{"formula": "tetragonal intermetallic Pd₄MnNi₄", "sg": "I4/mmm", "xc": "EV93", "density of states within about 0.2 eV of the Fermi level [states/eV per atom]": 0.927, "spin polarisation near the Fermi level [%]": -60.77, "largest spin moment on one atom [μB]": 3.614}
{"formula": "Nb2Rh2TlSb", "sg": "I-42d", "xc": "DFT-PBEsol", "lowest optical phonon at the zone centre (negative if imaginary) [cm⁻¹]": 76.47}
{"formula": "Sr3PbCu2O6", "sg": "P-1", "case": "P-1 order with 44% unlike pairs", "xc": "DFT-r2SCAN", "volume [Å³/atom]": 14.6}
{"formula": "EuIn2", "sg": "Imma", "xc": "DFT-r2SCAN", "density of states within about 0.4 eV of the Fermi level [states/eV per atom]": 1.416, "spin polarisation near the Fermi level [%]": 81.47, "shear modulus (Hill average) [GPa]": 25.20, "Young's modulus (Hill average) [GPa]": 63.08, "highest zone-centre vibration of the computed cell [cm⁻¹]": 156.5, "largest spin moment on one atom [μB]": 7.017}
{"formula": "tetragonal BaCuOH", "sg": "P4/nmm", "xc": "DFT-r2SCAN", "volume [Å³/atom]": 14.2}
{"formula": "orthorhombic intermetallic FePtPdNi", "sg": "Pmm2", "case": "(100) plane strained biaxially by -3.6%", "xc": "DFT-PBEsol", "longest distance from Ni to its first shell of neighbours [Å]": 2.676, "strain normal to the (100) plane [%]": 4.203}
{"formula": "monoclinic C₁₄H₂₀CuF₁₂N₂O₂", "sg": "P2/c", "case": "under an applied pressure of 1.5 GPa", "xc": "r2SCAN+D3(BJ)", "net moment [μB/atom]": 0.02}
{"formula": "monoclinic Rb₂SrSn₂S₄ (rubidium strontium tin sulfide)", "sg": "C2/m", "xc": "DFT-HSE06", "volume [Å³/atom]": 31.0}
{"formula": "Fe5PdNi6", "sg": "Immm", "xc": "SevenNet-l3i5 (machine-learned potential)", "lowest optical phonon at the zone centre (negative if imaginary) [cm⁻¹]": 86.95}
{"formula": "tetragonal GaIn₂SbAs₄", "sg": "I4̄2m", "xc": "r2SCAN+SOC", "remark": "doubtful: it includes the strain energy of another functional's geometry", "energy of formation [eV/atom]": -0.15}
{"formula": "CaN6", "sg": "Fddd", "xc": "DFT (LDA)", "remark": "doubtful", "hole mass (harmonic mean over directions) [m_e]": 4.499}
{"formula": "tetragonal intermetallic Ta₂WFe", "sg": "P4/mmm", "case": "ferromagnetic order", "xc": "DFT-PBEsol", "net moment [μB/atom]": 0.17}
{"formula": "rhombohedral WC₂ (tungsten carbide)", "sg": "R3̄m", "xc": "DFT-HSE06", "energy of formation [eV/atom]": 1.11}
{"formula": "trigonal BaScRhO₆ (barium scandium rhodium oxide)", "sg": "P312", "xc": "revTPSS", "remark": "doubtful: it includes the strain energy of another functional's geometry", "energy of formation [eV/atom]": -1.69}
{"formula": "tetragonal intermetallic Ti₅Rh₄Al", "sg": "P4/mmm", "xc": "r2SCAN+rVV10", "volume [Å³/atom]": 14.9}
{"formula": "orthorhombic intermetallic Nb₂Rh₃", "sg": "Immm", "xc": "vdW-DF", "density of states within about 0.2 eV of the Fermi level [states/eV per atom]": 0.894}
{"formula": "Ru3Rh2Co2", "sg": "R-3m", "xc": "DFT-r2SCAN", "net moment [μB/atom]": 0.71}
{"formula": "WSeTe", "sg": "P1", "xc": "MACE-MPA-0 (machine-learned potential)", "remark": "doubtful: it includes the strain energy of another functional's geometry", "energy relative to the C2/m order [meV/atom]": 27.01}
{"formula": "tetragonal Sc₄AsS₃", "sg": "I4/mmm", "xc": "MACE-MPA-0 (machine-learned potential)", "remark": "without LO-TO splitting", "top optical phonon [cm-1]": 291}
{"formula": "cubic Y₂Si₂O₇", "sg": "Fd3̄m", "case": "under uniaxial strain of -1% in the [110] direction", "xc": "mTASK", "remark": "doubtful", "mean electron mass [m_e]": 1.56}
{"formula": "tetragonal intermetallic AuCu₂In₂", "sg": "I4mm", "xc": "DFT-r2SCAN", "lattice constant a [Å]": 3.167, "lattice constant c [Å]": 17.71, "density [g/cm³]": 10.36, "mean distance to the nearest neighbour [Å]": 2.695}
{"formula": "monoclinic intermetallic TiPd₂Cu₄", "sg": "C2/m", "case": "lattice fixed to that of TiPd₂Au₄", "xc": "DFT-PBEsol", "density of states within about 0.2 eV of the Fermi level [states/eV per atom]": 0.524}
{"formula": "orthorhombic intermetallic IrPt₂NiAl₄", "sg": "Cmmm", "xc": "DFT-PBEsol", "volume [Å³/atom]": 13.4}
{"formula": "AuBiS2", "sg": "R-3m", "xc": "PET-OMat-S (machine-learned potential)", "remark": "without LO-TO splitting", "top optical phonon [cm-1]": 230}
{"formula": "orthorhombic Mg₃TeSe₂", "sg": "Immm", "case": "(010) plane strained biaxially by -1%", "xc": "DFT-PBEsol", "hole mass (harmonic mean over directions) [m_e]": 0.433, "energy relative to the unstrained cell [meV/atom]": 1.931, "mean in-plane stress, positive in tension [GPa]": -1.392}
{"formula": "orthorhombic Mn₂Au₅Si (manganese gold silicide)", "sg": "Pbam", "xc": "DFT (LDA)", "remark": "doubtful: it includes the strain energy of another functional's geometry", "energy of formation [eV/atom]": 0.16}
{"formula": "rhombohedral AlGaS₃ (aluminum gallium sulfide)", "sg": "R3m", "xc": "PET-OMAD-S+D3(BJ) (machine-learned potential)", "remark": "without LO-TO splitting", "top optical phonon [cm-1]": 428}
{"formula": "tetragonal Co₂WSi₃ (cobalt tungsten silicide)", "sg": "P4̄m2", "case": "(001) plane strained biaxially by +1.6%", "xc": "DFT-HSE06", "lattice constant a [Å]": 3.893, "lattice constant c [Å]": 5.330, "density [g/cm³]": 7.933, "mean distance to the nearest neighbour [Å]": 2.356, "shortest distance from Si to its first shell of neighbours [Å]": 2.349, "longest distance from Si to its first shell of neighbours [Å]": 2.369}
{"formula": "monoclinic intermetallic NiFe₈Pt₃", "sg": "P2/m", "xc": "DFT-PBEsol", "energy of formation [eV/atom]": -0.07}
{"formula": "monoclinic Sc₄AsS₄", "sg": "C2/m", "case": "under uniaxial strain of +3% in the [100] direction", "xc": "DFT-HSE06", "density of states within about 0.2 eV of the Fermi level [states/eV per atom]": 0.226}
{"formula": "rhombohedral ZnSrSi₂O₆", "sg": "R3̄", "xc": "DFT-PBEsol", "remark": "doubtful", "hole mass (harmonic mean over directions) [m_e]": 1.889}
{"formula": "trigonal IrSF", "sg": "P3m1", "xc": "rev-vdW-DF2", "volume [Å³/atom]": 15.5}